First-principles data

1. BaAlPbH (space group P3m1): r2SCAN+rVV10 average partial charge on barium by Bader partitioning 1.30 e, average partial charge on aluminum by Bader partitioning 1.36 e, average partial charge on lead by Bader partitioning -1.82 e, average partial charge on hydrogen by Bader partitioning -0.84 e
2. RbGa3Br8 (space group C2/m): r2SCAN+rVV10 average partial charge on rubidium by Bader partitioning 0.88 e, average partial charge on gallium by Bader partitioning 1.18 e, average partial charge on bromine by Bader partitioning -0.55 e